1. unsaturated bond on a Si atom bonded to three O atoms, close to the interface of SiO2 on Si(110), 4.3 Å into the amorphous SiO2 from interface 2, total charge 0, reaction: Si-H + HF → Si-F + H2: r2SCAN+rVV10 (remark: one path at one site in one model; the reactants have a lower arrangement; not checked against measurements) energy of the initial state relative to the neutral passivated site alone and HF in the gas -0.15 eV
2. Si dangling bond back-bonded to two Si and one O near the HfSiO4/Si(001) interface, 0.7 Å into the Si from interface 1, the upper (001) face of Si against HfSiO4, total charge 0, reaction: Si-H + HF → Si-F + H2: HISS (remark: one path at one site in one model; not checked against measurements) energy of the initial state relative to the neutral passivated site alone and HF in the gas 0.20 eV, energy of the transition state relative to the neutral passivated site alone and HF in the gas 0.84 eV, energy of the final state relative to the neutral passivated site alone and HF in the gas -0.84 eV, reaction energy from separated reactants to separated products -1.12 eV